Simulation summary

TiTcH (space group P4/mmm), element: Ti
functional: r2SCAN, with a core hole
average Ti 2p3/2 binding energy (core-hole method): 454.44 eV
site-to-site spread in Ti 2p3/2 binding energy (max − min): 0.00 eV

LiZrAs (space group Pnma)
functional: r²SCAN
total magnetic moment per atom: 0.0 Bohr magnetons per atom

SrMg2Cd2 (space group I4/mmm)
functional: r2SCAN+rVV10
formation energy per atom: -0.2 eV/atom

Hf3O4F4 (space group Cmmm)
functional: the Bethe-Salpeter equation (on r2SCAN's bands)
S_1 exciton binding energy (BSE): 1.009 eV
energy of the first bright exciton relative to the lowest singlet exciton: 303 meV
offset above S_1 of the lowest singlet exciton that is not optically dark: 138 meV
total oscillator strength density of the lowest-lying bright exciton: 3.06 per nm³
oscillator strength of the first bright exciton along its strongest polarization direction: 9.2 per nm³
E(S_1) − E(T_1): 58.7 meV

Rb2Bi2Al2O7 (space group P-3m1)
functional: r²SCAN
mass per unit volume: 5.17 g/cm^3
signed distance to the hull of all other phases (positive above): -4 meV/atom
crystal binding energy relative to isolated atoms: 4.76 eV/atom

BaNi2Ge (space group P63/mmc)
functional: r²SCAN
phonon-limited electrical resistivity at 300 K in the lowest-resistivity direction: 14.02 uOhm cm
resistivity anisotropy ρ_max/ρ_min: 29.78
Ziman resistivity ρ_e-ph at T = 77 K (r²SCAN): 3.92 uOhm cm
r2SCAN relative temperature coefficient of the electron-phonon resistivity, d(ln ρ)/dT, at 300 K: 0.35 % per K
Drude mean free time of electrons at 300 K from the r2SCAN functional: 9.8 fs
plasma energy ħω_p (r2SCAN): 4.92 eV

ScTiCN (space group R3m)
functional: PBEsol with the coupling to phonons
Sommerfeld constant γ: 1.31 mJ/(mol K²)

CsNaO (space group P21/c)
functional: r²SCAN
calculated bandgap energy: 2.1 eV